| crystal | case | theory | remark | result |
|---|---|---|---|---|
| WCl5 on the 2×1 Ge(100) surface, each dimer half OH- and half H-terminated, with the OH ends all on one side of the row | adsorbed without dissociation, 0.78/nm² | ωB97M-V//r2SCAN+rVV10 | not checked against measurements; a bond of the surface opens | adsorption energy (negative if bound) -2.47 eV |
| SiCl4 adsorbed on the Si-terminated TaSi2(10-12) surface pre-covered by 6.5 Br nm⁻² | lateral cell area: 1.53 nm² | RPBE//rev-vdW-DF2 | the same calculation in rev-vdW-DF2 missed its lab check on clean surfaces | adsorption energy (negative if bound) 0.20 eV; change in adsorption energy from the clean surface (positive if weaker) -0.03 eV |
| CH3I adsorbed on the (010) surface of ScSi with mixed Sc/Si termination (lattice parameters c < a < b) | - | rev-vdW-DF2 | this method missed its lab check | adsorption energy (negative if bound) -0.92 eV; formation energy (against CH4(g), HI(g) and H2(g)) -0.26 eV |
| Al(C2H5)3* on Al/Ni-terminated NiAl(110) bearing 1.2 pre-adsorbed N,N′-diisopropylacetamidinate (iPr-amd) ligands per nm² | 1.64 nm² cell, iPr-amd: N,N'-diisopropylacetamidinate | r2SCAN+rVV10//rev-vdW-DF2 | the same calculation in rev-vdW-DF2 missed its lab check on clean surfaces; the layer rearranges into a higher form than its reference, and a lower one may exist | adsorption energy (negative if bound) -0.90 eV |
| NH2 on rutile-phase SnO2(110) bearing 4.7 singly coordinated OH and 4.7 bridging OH per nm² | adsorbed without dissociation, 0.78/nm² | r2SCAN+rVV10 | not checked against measurements; depends on the slab's thickness; at best metastable, as a reacted form is lower in r2SCAN+rVV10 | adsorption energy (negative if bound) -0.46 eV |
| trisilylamine adsorbed on bare bixbyite In2O3(111) | adsorbed without dissociation, 0.56/nm² | rev-vdW-DF2//r2SCAN+rVV10 | not checked against measurements; at best metastable, as a reacted form is lower in r2SCAN+rVV10 | adsorption energy (negative if bound) -1.00 eV |
| Ir(CH2CHCH2)3(ads) on H-precovered Ir(211) with an H areal density of 5.5 × 10^14 cm⁻² | lateral cell area: 1.82 nm² | r2SCAN+rVV10//rev-vdW-DF2 | the same calculation in rev-vdW-DF2 missed its lab check on clean surfaces | adsorption energy (negative if bound) -4.45 eV; change in adsorption energy from the clean surface (positive if weaker) 1.87 eV |
| H2O adsorbed on Ru(0001) precovered with 2.9 CH2CHCH2 per nm² | 1.02 nm² cell | r2SCAN+rVV10//rev-vdW-DF2 | the same calculation in rev-vdW-DF2 missed its lab check on clean surfaces | adsorption energy (negative if bound) -0.57 eV |
| TiCl4 adsorbed on Al-terminated Al3Ti(110) precovered with 10.0 Cl per nm² | 1.4 nm² cell | rev-vdW-DF2 | this method missed its lab check on clean surfaces; the surface itself rearranges; an adsorbed state may be short-lived; the layer has a lower arrangement that the search missed; may include a further rebuilding of the surface | adsorption energy (negative if bound) -0.39 eV |
| ClF3 on GaN(0001) with the top Ga atoms 75% NH2- and 25% NH3-covered | adsorbed without dissociation, 0.95/nm² | r2SCAN+rVV10 | not checked against measurements; the slab has an unscreened polarization field; at best metastable, as a reacted form is lower in r2SCAN+rVV10 | adsorption energy (negative if bound) -0.99 eV |
| MoO2Cl2 on clean GaP(110) | adsorbed without dissociation, 0.80/nm² | HSE06-D3//r2SCAN+rVV10 | the same calculation in r2SCAN+rVV10 missed its lab check | adsorption energy (negative if bound) -1.82 eV |
| Mo(CO)6 on clean Si0.5Ge0.5(100)-p(2×2) with buckled dimers | adsorbed without dissociation, 0.82/nm² | rev-vdW-DF2//r2SCAN+rVV10 | the same calculation in r2SCAN+rVV10 missed its lab check; one random arrangement of the alloy; at best metastable, as a reacted form is lower in r2SCAN+rVV10 | adsorption energy (negative if bound) -0.43 eV |
| HfCp2Cl2 adsorbed on Hf/N-terminated HfN(100) | - | rev-vdW-DF2 | this method missed its lab check | adsorption energy (negative if bound) -1.76 eV; formation energy (against Hf(s), CH4(g), HCl(g) and H2(g)) 4.97 eV |
| dicobalt hexacarbonyl tert-butylacetylene adsorbed on clean Ta(110) | adsorbed without dissociation, 0.81/nm² | rev-vdW-DF2 | the same calculation in r2SCAN+rVV10 missed its lab check; partly dissociated, with a bond stretched by over 18%; at best metastable, as a reacted form is lower in r2SCAN+rVV10 | adsorption energy (negative if bound) -10.53 eV |
| adsorbed Ni(CH2CHCH2)2 on Ni–Si-terminated NiSi(010) (lattice constants ordered b < a < c) | - | r2SCAN+rVV10//rev-vdW-DF2 | the same calculation in rev-vdW-DF2 missed its lab check; some starts fell apart, so it may be short-lived | adsorption energy (negative if bound) -4.00 eV; formation energy (against Ni(s), CH4(g) and H2(g)) 4.07 eV |
| Mo(CO)6 adsorbate on Mo5Si3(110), Si-terminated | - | RPBE//rev-vdW-DF2 | the same calculation in rev-vdW-DF2 missed its lab check | adsorption energy (negative if bound) 0.19 eV; formation energy (against Mo(s), CH4(g), H2O(g) and H2(g)) 11.95 eV |